TiNi4Pt (F-43m) was studied in SCAN+rVV10, where its volume per atom equals 11.7 A^3/atom.
Within PET-OMAD-S (machine-learned potential), AuSn2Sb (R-3m) (+3% biaxial strain in the (0001) plane) is found to have a strain energy of 6.591 meV atom⁻¹ and a mean in-plane stress σ∥ (positive = tensile) of 1.232 GPa.
Within DFT-r2SCAN, β-PbO2 (P42/mnm) (+2.4% biaxial strain in the (100) plane, other dimensions held) is found to have a lowest ω_opt(Γ) (< 0 if imaginary) of 87.20 cm⁻¹.
MgCu2SnTe3Se (Cm) was studied in vdW-DF3-opt1, where its enthalpy of formation equals -0.31 eV per atom.
LaNaO2 (R-3m) was studied in TASK, where its computed Eg (direct) equals 4.386 eV.
Within DFT-r2SCAN, Ta2Ti2VN5 (P-6m2) is found to have a bulk resistivity at room temperature of 84.6 micro-ohm cm.
Within PET-OMat-S (machine-learned potential), LaInAl (P63/mmc) is found to have an elastic stiffness constant C44 of 51.57 GPa, a Poisson's ratio (Voigt–Reuss–Hill average) of 0.219, a longitudinal acoustic velocity (polycrystalline average) of 4.149 km/s, a transverse acoustic velocity vT in polycrystalline form of 2.489 km/s and a θD from the mean sound velocity of 275.7 K.
Within AM05, BaPtAuIn (R3m) is found to have a density of states within about 0.2 eV of the Fermi energy of 0.483 states/eV per atom and an average electron speed at the Fermi level of 6.333 10⁵ m/s.